Simulation summary

Compound & System & Theory & Remark & Result \\
\hline
amorphous indium-zinc oxide (1:1 In:Zn) & interstitial H (charge 0; with a neutral H atom or a hole on O) & LAK on r2SCAN geometries & not checked against measurements; a learned potential made the glass; such forms are almost never the stable ones; most sites ionize in HSE06 & square root of the second central moment of the full In, Ga and H EPR hyperfine pattern (mean over 10 sites) 16.9 mT; rms width of the whole ESR spectrum from In, Ga and H hyperfine splittings (smallest of 10 sites) 13.2 mT; largest overall EPR linewidth (standard deviation) from In, Ga and H hyperfine interactions across 10 sites 23.9 mT; 1σ spread among 10 sites in the standard deviation of the whole electron spin resonance pattern due to indium, gallium and hydrogen hyperfine splittings 3.5 mT \\
InGaZnO$_{4}$ in a low-density amorphous state at 5.53 g/cm³ & O vacancy (charge +1; the missing O was bonded to 2 In and 1 Ga; nearest metals Ga at 1.3 Å, In at 1.9 Å, In at 2.7 Å, Ga at 3.3 Å and Zn at 3.6 Å) & r2SCAN & not checked against measurements; a learned potential made the glass; this form is never the stable one in HSE06 & second-moment width √M$_{2}$ of the full In, Ga and H ESR hyperfine envelope 190.6 mT; rms EPR linewidth ΔB$_{rms}$ (whole pattern, In, Ga and H hyperfine structure, top-contributing nucleus left out) 38.1 mT; spin-density participation ratio normalised to a cell of about 170 atoms 0.056 \\
amorphous In$_{2}$O$_{3}$ & O vacancy holding one H (charge 0; as H on metal; the missing O was bonded to 3 In; nearest metals In at 1.6 Å, In at 2.1 Å, In at 2.4 Å, In at 3.1 Å and In at 3.8 Å) & r2SCAN & not checked against measurements; a learned potential made the glass; this form is never the stable one in HSE06 & second-moment width √M$_{2}$ of the full In, Ga and H ESR hyperfine envelope 210.9 mT; rms EPR linewidth ΔB$_{rms}$ (whole pattern, In, Ga and H hyperfine structure, top-contributing nucleus left out) 132.0 mT; spin-density participation ratio normalised to a cell of about 180 atoms 0.063 \\
amorphous mixed oxide of indium, gallium and zinc in the atomic proportions 3:1:2 & O vacancy (charge +1; the missing O was bonded to 2 In and 1 Ga; nearest metals Ga at 1.7 Å, In at 2.1 Å, In at 2.4 Å, Ga at 3.4 Å and Zn at 3.5 Å) & LAK on r2SCAN geometries & not checked against measurements; a learned potential made the glass; this form is never the stable one in HSE06 & second-moment width √M$_{2}$ of the full In, Ga and H ESR hyperfine envelope 107.8 mT; rms EPR linewidth ΔB$_{rms}$ (whole pattern, In, Ga and H hyperfine structure, top-contributing nucleus left out) 74.1 mT; spin-density participation ratio normalised to a cell of about 170 atoms 0.048 \\
amorphous In-Ga-Zn oxide (In:Ga:Zn = 1:3:6) & O vacancy (charge +1; the missing O was bonded to 1 In, 2 Ga and 1 Zn; nearest metals Ga at 1.7 Å, Zn at 2.2 Å, In at 2.6 Å, Ga at 2.8 Å and Ga at 3.1 Å) & HSE06 on r2SCAN geometries & not checked against measurements; a learned potential made the glass; this form is never the stable one in HSE06 & second-moment width √M$_{2}$ of the full In, Ga and H ESR hyperfine envelope 94.2 mT; rms EPR linewidth ΔB$_{rms}$ (whole pattern, In, Ga and H hyperfine structure, top-contributing nucleus left out) 6.4 mT; spin-density participation ratio normalised to a cell of about 150 atoms 0.036 \\
amorphous In-Ga-Zn oxide (In:Ga:Zn = 2:1:2) & O vacancy (charge +1; the missing O was bonded to 1 In, 1 Ga and 1 Zn; nearest metals Ga at 1.7 Å, Zn at 1.9 Å, In at 2.1 Å, Zn at 3.3 Å and In at 3.4 Å) & LAK on r2SCAN geometries & not checked against measurements; a learned potential made the glass; this form is never the stable one in HSE06 & second-moment width √M$_{2}$ of the full In, Ga and H ESR hyperfine envelope 55.8 mT; rms EPR linewidth ΔB$_{rms}$ (whole pattern, In, Ga and H hyperfine structure, top-contributing nucleus left out) 27.4 mT; spin-density participation ratio normalised to a cell of about 160 atoms 0.079 \\
amorphous Ga$_{2}$O$_{3}$ & O vacancy (charge +1; the missing O was bonded to 3 Ga; nearest metals Ga at 1.6 Å, Ga at 2.8 Å, Ga at 2.9 Å, Ga at 3.2 Å and Ga at 3.3 Å) & HSE06 on r2SCAN geometries & not checked against measurements; a learned potential made the glass; this form is never the stable one in HSE06 & second-moment width √M$_{2}$ of the full In, Ga and H ESR hyperfine envelope 216.7 mT; rms EPR linewidth ΔB$_{rms}$ (whole pattern, In, Ga and H hyperfine structure, top-contributing nucleus left out) 5.9 mT; spin-density participation ratio normalised to a cell of about 180 atoms 0.016 \\
amorphous mixed oxide of indium, gallium and zinc in the atomic proportions 1:1:4 & O vacancy (charge +1; the missing O was bonded to 1 In and 3 Zn; nearest metals Zn at 1.7 Å, Zn at 1.7 Å, Zn at 1.9 Å, In at 2.4 Å and Ga at 3.6 Å) & HSE06 on r2SCAN geometries & not checked against measurements; a learned potential made the glass; this form is never the stable one in HSE06 & second-moment width √M$_{2}$ of the full In, Ga and H ESR hyperfine envelope 7.0 mT; rms EPR linewidth ΔB$_{rms}$ (whole pattern, In, Ga and H hyperfine structure, top-contributing nucleus left out) 5.3 mT; spin-density participation ratio normalised to a cell of about 160 atoms 0.067 \\
amorphous In-Ga oxide (In:Ga = 1:1) & interstitial H (charge 0; as H on metal; nearest metals In at 1.9 Å, Ga at 2.3 Å, In at 2.5 Å, Ga at 2.9 Å and In at 3.1 Å) & LAK on r2SCAN geometries & not checked against measurements; a learned potential made the glass; the structure isn't a minimum in HSE06; this form is never the stable one in HSE06 & second-moment width √M$_{2}$ of the full In, Ga and H ESR hyperfine envelope 41.9 mT; rms EPR linewidth ΔB$_{rms}$ (whole pattern, In, Ga and H hyperfine structure, top-contributing nucleus left out) 20.2 mT; spin-density participation ratio normalised to a cell of about 180 atoms 0.028 \\
amorphous indium-zinc oxide (1:3 In:Zn) & O vacancy (charge +1; the missing O was bonded to 1 In and 3 Zn; nearest metals In at 1.9 Å, Zn at 2.2 Å, Zn at 2.5 Å, Zn at 2.5 Å and In at 3.3 Å) & LAK on r2SCAN geometries & not checked against measurements; a learned potential made the glass; it may ionize in a larger cell; this form is never the stable one in HSE06 & second-moment width √M$_{2}$ of the full In, Ga and H ESR hyperfine envelope 330.2 mT; rms EPR linewidth ΔB$_{rms}$ (whole pattern, In, Ga and H hyperfine structure, top-contributing nucleus left out) 35.6 mT; spin-density participation ratio normalised to a cell of about 150 atoms 0.066 \\
amorphous gallium-zinc oxide (5:1 Ga:Zn) & O vacancy holding one H (charge 0; as H on metal; the missing O was bonded to 3 Ga; nearest metals Ga at 1.7 Å, Ga at 2.2 Å, Ga at 2.4 Å, Ga at 3.1 Å and Zn at 3.5 Å) & HSE06 on r2SCAN geometries & not checked against measurements; a learned potential made the glass; this form is never the stable one in HSE06 & second-moment width √M$_{2}$ of the full In, Ga and H ESR hyperfine envelope 155.8 mT; rms EPR linewidth ΔB$_{rms}$ (whole pattern, In, Ga and H hyperfine structure, top-contributing nucleus left out) 7.6 mT; spin-density participation ratio normalised to a cell of about 170 atoms 0.021 \\
amorphous mixed oxide of indium, gallium and zinc in the atomic proportions 1:1:2 & O vacancy holding one H (charge 0; as H on metal; the missing O was bonded to 1 In, 1 Ga and 2 Zn; nearest metals In at 2.0 Å, In at 2.0 Å, Zn at 2.1 Å, Ga at 2.6 Å and Zn at 3.3 Å) & HSE06 on r2SCAN geometries & not checked against measurements; a learned potential made the glass; it may ionize in a larger cell; this form is never the stable one in HSE06 & second-moment width √M$_{2}$ of the full In, Ga and H ESR hyperfine envelope 273.6 mT; rms EPR linewidth ΔB$_{rms}$ (whole pattern, In, Ga and H hyperfine structure, top-contributing nucleus left out) 154.5 mT; spin-density participation ratio normalised to a cell of about 160 atoms 0.069 \\